First-principles data

| Crystal | Space group | System | observed | Method | Remark | Result |
|---|---|---|---|---|---|---|
| ordered Pb$_{2}$SnMgTe$_{3.5}$S$_{0.5}$ | P1 | - | - | PBEsol | doubtful | m$_{e}$* 0.22 mₑ |
| SrAuAs(110) slab | I4$_{1}$md | 7.7 Å thick film | - | HSE06 | - | ionisation energy 4.07 eV |
| CoNb$_{3}$S$_{6}$ | P6$_{3}$22 | point defect Sb$_\text{Nb}$ (site 1 of 2), substitution level 1/12 | - | PBEsol | - | DOS within ~0.4 eV of E$_{F}$ 0.520 states/eV per atom |
| LaTlSe$_{2}$ | R-3m | neutral point defect Se$_\text{Tl}$, supercell size: 28 atoms | - | r2SCAN | - | net magnetic moment of the simulation cell (spin only) 3 Bohr magnetons |
| TiCu$_{2}$Ge | P4/mmm | neutral point defect V$_\text{Cu}$, supercell size: 32 atoms | - | HISS | - | DOS within ~0.4 eV of E$_{F}$ 0.338 states/eV per atom |
| TaSnSSe$_{3}$ | Pm | - | - | HSEsol | - | DOS within ~0.2 eV of E$_{F}$ 0.328 states/eV per atom |
| Ti$_{4}$N$_{4}$SO | Cm | - | - | LDA | - | mean atomic volume 16.0 Å3/atom |
| Co$_{2}$CuAl$_{3}$(110) slab | P4/mmm | 6.0 Å thick film | - | PBEsol | doubtful | maximum site-projected spin moment 0.531 Bohr magnetons |
| Mn3Fe3Ni4 | P4/mmm | (110) surface, 6.9 Å film | - | HISS | doubtful | vacuum work function 4.08 eV |
| scheelite-type LuVO4 | I41/a | Pb substituting for V, 1 in 4 | - | PBEsol | - | net magnetic moment of the simulation cell (spin only) 1 Bohr magnetons; maximum site-projected spin moment 0.127 Bohr magnetons |
| V$_{2}$RhPd$_{2}$(001) slab | I4/mmm | 9.4 Å thick film | - | vdW-DF-cx | doubtful: it includes the strain energy of another functional's geometry | surface formation energy 1.65 J/m2 |
| Ga3Al2As5 | I-4m2 | Ge substituting for Ga (site 2 of 2), 1 in 9 | Al0.40Ga0.60As (alloy, F-43m): band gap = 1.92 eV (film, 296 K, band-edge photoluminescence peak energy, composition by AES) | LDA | - | calculated maximum bandgap in the neighbourhood of the Fermi energy 0.621 eV; calculated highest occupied to lowest unoccupied eigenvalue gap 0.000 eV |
| Ca$_{2}$Rh$_{3}$Pt | R-3m | point defect Ba$_\text{Ca}$, substitution level 1/8 | - | HSE06 | - | DOS within ~0.4 eV of E$_{F}$ 0.515 states/eV per atom |
| A15 W | - | point defect Ti$_\text{W}$ (14-fold site), 6.25% Ti doping | - | HSE06 | - | DOS within ~0.4 eV of E$_{F}$ 0.428 states/eV per atom |
| MgNbCo$_{2}$ | Fm-3m | - | - | r2SCAN | - | mean atomic volume 13.7 Å3/atom |
| Ge7Si4C | Cm | neutral Si-on-Ge antisite (site 5 of 7), 36-atom cell, from the pure elements | - | r2SCAN+SOC | doubtful: it includes the strain energy of another functional's geometry | formation energy -0.09 eV |
| Ca$_{2}$AlGeAs | P-1 | neutral point defect V$_\text{As}$, 30-site supercell, all Δμ = 0 relative to the elemental phases | - | PBEsol | - | formation energy 2.74 eV |
| Sr$_{2}$ZnS$_{3}$ | Pnma | point defect As$_\text{S}$ (site 2 of 3), substitution level 1/24 | - | SOGGA | doubtful: it includes the strain energy of another functional's geometry | energy of substitution 3.12 eV |
| Ti2Ta | P6/mmm | (10-11) surface, 9.1 Å film | - | PBEsol | doubtful: the cells may differ in a second way, such as a distortion that only some of them made, so their differences needn't come from the stated change | DOS within ~0.2 eV of E$_{F}$ 1.848 states/eV per atom |
| Rb3K3Cd6AsP5 | P31m | - | - | r2SCAN | - | mean atomic volume 29.2 Å3/atom |
| TaNbWAl$_{9}$ | Fmm2 | point defect Zn$_\text{Al}$ (next to 8 Al, 2 Nb, 1 Ta and 1 W), substitution level 1/27 | - | r2SCAN | - | energy of substitution -0.14 eV |
| Co5Al | P-62m | (10-10) surface, 11.2 Å film | - | PBEsol+DMFT | - | maximum long-time d-shell magnetic moment in the paramagnetic phase 1.118 Bohr magnetons; largest instantaneous d-shell moment m$_{inst}$ 1.677 Bohr magnetons; quasiparticle mass renormalization 2.590 |
| Sc$_{6}$GeTe$_{5}$(010) slab | C2/m | 12.2 Å thick film | - | SOGGA | doubtful: it includes the strain energy of another functional's geometry | surface formation energy 0.76 J/m2 |
| RbAuSeS$_{2}$(110) slab | C2/c | 10.9 Å thick film | - | WC | - | ionisation energy 5.19 eV |
| NaLiTe(010) slab | Pnma | 6.8 Å thick film | - | r2SCAN | - | EA 2.35 eV |
| YAuAgAl(110) slab | F-43m | 9.5 Å thick film | - | r2SCAN | - | calculated energy band gap 0.00 eV |
| Sn$_{3}$Ge$_{4}$ | R-3m | point defect Ga$_\text{Ge}$ (site 2 of 4), substitution level 1/24 | - | PBEsol | doubtful: it relaxed to a cell whose proportions differ from the given one's by over 8% | DOS within ~0.4 eV of E$_{F}$ 0.130 states/eV per atom |
| Mn$_{2}$CoAl | F-43m | point defect Pb$_\text{Al}$, substitution level 1/8 | - | PBEsol | doubtful | energy of substitution 3.10 eV |
| Ag$_{3}$AsS$_{4}$(100) slab | Pmn2$_{1}$ | 11.6 Å thick film | - | BLYP+D3 | - | ionisation energy 5.27 eV |
| RbSnCl$_{3}$(100) slab | P2$_{1}$/m | 11.0 Å thick film | - | HSE06 | - | surface formation energy 0.09 J/m2 |
| Pd$_{8}$AuSn$_{6}$ | R-3 | - | - | r2SCAN+SOC | - | DOS within ~0.4 eV of E$_{F}$ 0.375 states/eV per atom |
| TaMo | - | (001) slab, around 11 Å thick, {110} surface in the parent cubic setting, substitutional W on the outermost Ta sites | - | r2SCAN | - | vacuum work function 4.70 eV |